Simulation summary

HSE06 run on wurtzite GaN with 2.08% of the anions replaced by As, stress-free, Ga48N47As cell, single domain (remark: not checked against measurements) finished: elastic stiffness C11 = 357 GPa, elastic stiffness C12 = 130 GPa, elastic stiffness C13 = 94 GPa, elastic stiffness C33 = 391 GPa, elastic stiffness C44 = 98 GPa
r2SCAN+rVV10 run on polar orthorhombic ZrO2 (space group 29) with cation-site Gd at 12.5% and compensating O vacancies on 3.12% of the O sublattice, (111) film at +2% biaxial strain, one quasi-random Zr28Gd4O62 cell, single domain, axis 1 the long one and 3 along the polarization as counted from fluorite (remark: not checked against measurements; the polar phase is strongly distorted; a more distorted form of the stress-free polar phase is lower) finished: elastic stiffness C11 = 265 GPa, elastic stiffness C22 = 340 GPa, elastic stiffness C33 = 356 GPa, elastic stiffness C23 = 117 GPa, elastic stiffness C13 = 81 GPa, elastic stiffness C12 = 102 GPa
r²SCAN run on AlN (wurtzite), B content 8.33% of cation sites, (0001) film at 0% biaxial strain, one quasi-random Al44B4N48 cell, single domain (remark: not checked against measurements) finished: elastic stiffness C11 = 422 GPa, elastic stiffness C12 = 141 GPa, elastic stiffness C13 = 111 GPa, elastic stiffness C33 = 394 GPa, elastic stiffness C44 = 128 GPa
r²SCAN run on polar orthorhombic (Pca21) ZrO2 with Se on 1.56% of the anion sites, stress-free, Zr32O63Se cell, single domain, axis 1 the long one and 3 along the polarization as counted from fluorite (remark: not checked against measurements) finished: elastic stiffness C11 = 339 GPa, elastic stiffness C22 = 365 GPa, elastic stiffness C33 = 357 GPa, elastic stiffness C23 = 121 GPa, elastic stiffness C13 = 95 GPa, elastic stiffness C12 = 134 GPa
PBEsol run on wurtzite GaN co-doped with Li (12.5% of cation sites) and Ti (25% of cation sites), stress-free, one quasi-random Ga30Ti12Li6N48 cell, single domain (remark: not checked against measurements) finished: elastic stiffness C11 = 262 GPa, elastic stiffness C12 = 119 GPa, elastic stiffness C13 = 101 GPa, elastic stiffness C33 = 218 GPa, elastic stiffness C44 = 72 GPa
LDA run on wurtzite AlN co-doped with Mg (16.7% of cation sites) and Ti (16.7% of cation sites), (0001) film at -3% biaxial strain, one quasi-random Al32Mg8Ti8N48 cell, single domain (remark: not checked against measurements) finished: elastic stiffness C11 = 360 GPa, elastic stiffness C12 = 173 GPa, elastic stiffness C13 = 132 GPa, elastic stiffness C33 = 336 GPa, elastic stiffness C44 = 79 GPa
LDA run on AlN (wurtzite), B content 16.7% of cation sites, (0001) film at -1% biaxial strain, one quasi-random Al40B8N48 cell, single domain (remark: not checked against measurements) finished: elastic stiffness C11 = 453 GPa, elastic stiffness C12 = 169 GPa, elastic stiffness C13 = 125 GPa, elastic stiffness C33 = 423 GPa, elastic stiffness C44 = 124 GPa
PBEsol run on wurtzite AlN co-doped with Ca (8.33% of cation sites) and Hf (8.33% of cation sites), (0001) film at -2% biaxial strain, one quasi-random Al40Ca4Hf4N48 cell, single domain (remark: not checked against measurements) finished: elastic stiffness C11 = 332 GPa, elastic stiffness C12 = 154 GPa, elastic stiffness C13 = 120 GPa, elastic stiffness C33 = 314 GPa, elastic stiffness C44 = 82 GPa
r²SCAN run on In/Nb co-substituted Pca2₁ HfO2 (In on 3.12% of cation sites, Nb on 3.12% of cation sites), stress-free, one quasi-random Hf30InNbO64 cell, single domain, axis 1 the long one and 3 along the polarization as counted from fluorite (remark: not checked against measurements) finished: elastic stiffness C11 = 371 GPa, elastic stiffness C22 = 411 GPa, elastic stiffness C33 = 404 GPa, elastic stiffness C23 = 132 GPa, elastic stiffness C13 = 106 GPa, elastic stiffness C12 = 141 GPa
LDA run on polar orthorhombic Hf0.75Zr0.25O2 (space group 29) with cation-site Ba at 3.12% and compensating O vacancies on 1.56% of the O sublattice, stress-free, one quasi-random Hf23Zr8BaO63 cell, single domain, axis 1 the long one and 3 along the polarization as counted from fluorite (remark: not checked against measurements) finished: elastic stiffness C11 = 400 GPa, elastic stiffness C22 = 371 GPa, elastic stiffness C33 = 367 GPa, elastic stiffness C23 = 123 GPa, elastic stiffness C13 = 126 GPa, elastic stiffness C12 = 156 GPa
r²SCAN run on w-AlN:Sc with Sc at 25% of cation sites, located in every other (0001) cation plane, stress-free, Al36Sc12N48 cell, single domain finished: elastic stiffness C11 = 331 GPa, elastic stiffness C12 = 136 GPa, elastic stiffness C13 = 124 GPa, elastic stiffness C33 = 272 GPa, elastic stiffness C44 = 96 GPa
r²SCAN run on wurtzite AlN with Gd on 16.7% of the cation sites, (0001) film at -2% biaxial strain, one quasi-random Al40Gd8N48 cell, single domain (remark: not checked against measurements) finished: elastic stiffness C11 = 335 GPa, elastic stiffness C12 = 155 GPa, elastic stiffness C13 = 119 GPa, elastic stiffness C33 = 336 GPa, elastic stiffness C44 = 82 GPa
HSE06 run on polar orthorhombic Hf0.25Zr0.75O2 (space group 29) with cation-site Sr at 3.12% and compensating O vacancies on 1.56% of the O sublattice, stress-free, one quasi-random Zr24Hf7SrO63 cell, single domain, axis 1 the long one and 3 along the polarization as counted from fluorite (remark: not checked against measurements) finished: elastic stiffness C11 = 341 GPa, elastic stiffness C22 = 383 GPa, elastic stiffness C33 = 382 GPa, elastic stiffness C23 = 125 GPa, elastic stiffness C13 = 100 GPa, elastic stiffness C12 = 131 GPa
HSE06 run on polar orthorhombic (Pca21) Hf0.5Zr0.5O2 with La on 3.12% of the cation sites, Gd on 3.12% of the cation sites and compensating vacancies on 1.56% of the O sites, stress-free, one quasi-random Hf15Zr15LaGdO63 cell, single domain, axis 1 the long one and 3 along the polarization as counted from fluorite (remark: not checked against measurements) finished: elastic stiffness C11 = 346 GPa, elastic stiffness C22 = 381 GPa, elastic stiffness C33 = 382 GPa, elastic stiffness C23 = 123 GPa, elastic stiffness C13 = 102 GPa, elastic stiffness C12 = 133 GPa
LDA run on polar orthorhombic (Pca21) Hf0.5Zr0.5O2 with Y on 18.8% of the cation sites and compensating vacancies on 4.69% of the O sites, stress-free, one quasi-random Hf13Zr13Y6O61 cell, single domain, axis 1 the long one and 3 along the polarization as counted from fluorite (remark: not checked against measurements; the polar phase is strongly distorted; a more distorted form of the stress-free polar phase is lower) finished: elastic stiffness C11 = 319 GPa, elastic stiffness C22 = 392 GPa, elastic stiffness C33 = 374 GPa, elastic stiffness C23 = 135 GPa, elastic stiffness C13 = 108 GPa, elastic stiffness C12 = 141 GPa
r2SCAN+rVV10 run on polar orthorhombic (Pca21) Hf0.25Zr0.75O2 with Y on 12.5% of the cation sites and compensating vacancies on 3.12% of the O sites, stress-free, one quasi-random Zr21Hf7Y4O62 cell, single domain, axis 1 the long one and 3 along the polarization as counted from fluorite (remark: not checked against measurements; a more distorted form of the stress-free polar phase is lower) finished: elastic stiffness C11 = 344 GPa, elastic stiffness C22 = 382 GPa, elastic stiffness C33 = 368 GPa, elastic stiffness C23 = 133 GPa, elastic stiffness C13 = 114 GPa, elastic stiffness C12 = 146 GPa
r2SCAN+rVV10 run on orthorhombic (oIII, Pca2_1) Hf0.75Zr0.25O2 with 3.12% of its oxygen sites left vacant without charge compensation, stress-free, one quasi-random Hf24Zr8O62 cell, single domain, axis 1 the long one and 3 along the polarization as counted from fluorite (remark: not checked against measurements) finished: elastic stiffness C11 = 392 GPa, elastic stiffness C22 = 395 GPa, elastic stiffness C33 = 365 GPa, elastic stiffness C23 = 126 GPa, elastic stiffness C13 = 115 GPa, elastic stiffness C12 = 155 GPa
r²SCAN run on polar orthorhombic Hf0.5Zr0.5O2 (space group 29) with cation-site Mn at 3.12% and compensating O vacancies on 1.56% of the O sublattice, stress-free, one quasi-random Zr16Hf15MnO63 cell, single domain, axis 1 the long one and 3 along the polarization as counted from fluorite (remark: not checked against measurements) finished: elastic stiffness C11 = 356 GPa, elastic stiffness C22 = 386 GPa, elastic stiffness C33 = 387 GPa, elastic stiffness C23 = 127 GPa, elastic stiffness C13 = 107 GPa, elastic stiffness C12 = 137 GPa
LDA run on Hf0.5Zr0.5O2 (Pca2₁) doped with C at 3.12% of the cation sublattice, stress-free, one quasi-random Zr16Hf15CO64 cell, single domain, axis 1 the long one and 3 along the polarization as counted from fluorite (remark: not checked against measurements) finished: elastic stiffness C11 = 393 GPa, elastic stiffness C22 = 384 GPa, elastic stiffness C33 = 383 GPa, elastic stiffness C23 = 134 GPa, elastic stiffness C13 = 130 GPa, elastic stiffness C12 = 157 GPa
r²SCAN run on wurtzite Al0.75Sc0.25N with Ca on 2.08% of the cation sites and Si on 2.08% of the cation sites, stress-free, one quasi-random Al34Sc12SiCaN48 cell, single domain (remark: not checked against measurements) finished: elastic stiffness C11 = 321 GPa, elastic stiffness C12 = 142 GPa, elastic stiffness C13 = 125 GPa, elastic stiffness C33 = 253 GPa, elastic stiffness C44 = 101 GPa
r2SCAN+rVV10 run on wurtzite AlN with Sr on 25% of the cation sites and Zr on 25% of the cation sites, stress-free, one quasi-random Al24Sr12Zr12N48 cell, single domain (remark: not checked against measurements) finished: elastic stiffness C11 = 204 GPa, elastic stiffness C12 = 116 GPa, elastic stiffness C13 = 96 GPa, elastic stiffness C33 = 140 GPa, elastic stiffness C44 = 64 GPa
r²SCAN run on Mg/W co-substituted Pca2₁ ZrO2 (Mg on 3.12% of cation sites, W on 3.12% of cation sites), stress-free, one quasi-random Zr30MgWO64 cell, single domain, axis 1 the long one and 3 along the polarization as counted from fluorite (remark: not checked against measurements) finished: elastic stiffness C11 = 310 GPa, elastic stiffness C22 = 371 GPa, elastic stiffness C33 = 368 GPa, elastic stiffness C23 = 118 GPa, elastic stiffness C13 = 85 GPa, elastic stiffness C12 = 115 GPa
PBEsol run on Pca2_1 Hf0.5Zr0.5O2:(La,Ga) with 6.25% La and 6.25% Ga on the cation sublattice and 3.12% charge-compensating V_O on the O sublattice, stress-free, one quasi-random Hf14Zr14La2Ga2O62 cell, single domain, axis 1 the long one and 3 along the polarization as counted from fluorite (remark: not checked against measurements) finished: elastic stiffness C11 = 324 GPa, elastic stiffness C22 = 327 GPa, elastic stiffness C33 = 341 GPa, elastic stiffness C23 = 120 GPa, elastic stiffness C13 = 111 GPa, elastic stiffness C12 = 131 GPa
r2SCAN+rVV10 run on GaN (wurtzite), Sc content 41.7% of cation sites, (0001) film at -3% biaxial strain, one quasi-random Ga28Sc20N48 cell, single domain (remark: not checked against measurements) finished: elastic stiffness C11 = 296 GPa, elastic stiffness C12 = 159 GPa, elastic stiffness C13 = 137 GPa, elastic stiffness C33 = 284 GPa, elastic stiffness C44 = 57 GPa
r2SCAN+rVV10 run on polar orthorhombic (Pca21) Hf0.5Zr0.5O2 with Al on 6.25% of the cation sites and W on 3.12% of the cation sites, stress-free, one quasi-random Zr15Hf14Al2WO64 cell, single domain, axis 1 the long one and 3 along the polarization as counted from fluorite (remark: not checked against measurements) finished: elastic stiffness C11 = 316 GPa, elastic stiffness C22 = 383 GPa, elastic stiffness C33 = 382 GPa, elastic stiffness C23 = 124 GPa, elastic stiffness C13 = 87 GPa, elastic stiffness C12 = 116 GPa
LDA run on wurtzite AlN co-doped with Li (16.7% of cation sites) and P (16.7% of cation sites), stress-free, one quasi-random Al32Li8P8N48 cell, single domain (remark: not checked against measurements; the gap is narrow, which makes responses unsure) finished: elastic stiffness C11 = 296 GPa, elastic stiffness C12 = 105 GPa, elastic stiffness C13 = 96 GPa, elastic stiffness C33 = 234 GPa, elastic stiffness C44 = 90 GPa
PBEsol run on wurtzite AlN with Si on 4.17% of the cation sites and C on 4.17% of the anion sites, stress-free, one quasi-random Al46Si2C2N46 cell, single domain (remark: not checked against measurements) finished: elastic stiffness C11 = 379 GPa, elastic stiffness C12 = 135 GPa, elastic stiffness C13 = 106 GPa, elastic stiffness C33 = 354 GPa, elastic stiffness C44 = 112 GPa
r2SCAN+rVV10 run on polar orthorhombic ZrO2 (space group 29) with cation-site In at 6.25% and compensating O vacancies on 1.56% of the O sublattice, stress-free, one quasi-random Zr30In2O63 cell, single domain, axis 1 the long one and 3 along the polarization as counted from fluorite (remark: not checked against measurements) finished: elastic stiffness C11 = 360 GPa, elastic stiffness C22 = 379 GPa, elastic stiffness C33 = 378 GPa, elastic stiffness C23 = 129 GPa, elastic stiffness C13 = 113 GPa, elastic stiffness C12 = 145 GPa
HSE06 run on wurtzite GaN co-doped with Zn (25% of cation sites) and Mo (8.33% of cation sites), stress-free, one quasi-random Ga32Zn12Mo4N48 cell, single domain (remark: not checked against measurements) finished: elastic stiffness C11 = 283 GPa, elastic stiffness C12 = 112 GPa, elastic stiffness C13 = 90 GPa, elastic stiffness C33 = 312 GPa, elastic stiffness C44 = 77 GPa
LDA run on polar orthorhombic (Pca21) Hf0.5Zr0.5O2 with La on 12.5% of the cation sites and W on 6.25% of the cation sites, stress-free, one quasi-random Hf13Zr13La4W2O64 cell, single domain, axis 1 the long one and 3 along the polarization as counted from fluorite (remark: not checked against measurements) finished: elastic stiffness C11 = 307 GPa, elastic stiffness C22 = 341 GPa, elastic stiffness C33 = 350 GPa, elastic stiffness C23 = 139 GPa, elastic stiffness C13 = 119 GPa, elastic stiffness C12 = 127 GPa
r²SCAN run on polar orthorhombic (Pca21) Hf0.5Zr0.5O2 with Gd on 6.25% of the cation sites and compensating vacancies on 1.56% of the O sites, (111) film at -1% biaxial strain, one quasi-random Hf15Zr15Gd2O63 cell, single domain, axis 1 the long one and 3 along the polarization as counted from fluorite (remark: not checked against measurements) finished: elastic stiffness C11 = 376 GPa, elastic stiffness C22 = 389 GPa, elastic stiffness C33 = 385 GPa, elastic stiffness C23 = 131 GPa, elastic stiffness C13 = 121 GPa, elastic stiffness C12 = 153 GPa
r²SCAN run on Pca2_1 HfO2:(La,Ti) with 12.5% La and 6.25% Ti on the cation sublattice and 3.12% charge-compensating V_O on the O sublattice, stress-free, one quasi-random Hf26La4Ti2O62 cell, single domain, axis 1 the long one and 3 along the polarization as counted from fluorite (remark: not checked against measurements; the polar phase is strongly distorted) finished: elastic stiffness C11 = 238 GPa, elastic stiffness C22 = 347 GPa, elastic stiffness C33 = 332 GPa, elastic stiffness C23 = 130 GPa, elastic stiffness C13 = 71 GPa, elastic stiffness C12 = 115 GPa